Calculated properties

formula  symmetry  case  method  lowest optical phonon at the zone centre (negative if imaginary) [cm⁻¹]
CuAl₃  No. 12  uniaxial [100] strain of +2.4%, laterally clamped  MACE-MPA-0 (machine-learned potential)  61.69